Calculated properties

Task: estimate the WC result for ordered HgSe$_{0.5}$Te$_{0.5}$ (P-4m2) (shear strain of +1.8% between the [110] and [001] directions).
Answer: energy relative to the unstrained cell 0.521 meV/atom and shear stress 0.323 GPa

Task: estimate the PBE result for Ga3PAs2 (P3m1) (+1.5% biaxial strain in the (0001) plane).
Answer: energy relative to the unstrained cell 4.794 meV/atom and mean in-plane stress, positive in tension 2.189 GPa

Task: estimate the LDA result for zincite (ZnO) (uniaxial ε_[0001] = +3%, ε$_⊥$ = 0).
Answer: energy relative to the unstrained cell 7.728 meV/atom and uniaxial stress, positive in tension 7.303 GPa

Q: What does GFN1-xTB (tight binding) give for wurtzite AlAs (uniaxial ε_[11-20] = -3.6%, ε$_⊥$ = 0)?
A: The energy relative to the unstrained cell is 9.982 meV/atom and the uniaxial stress, positive in tension is -4.264 GPa.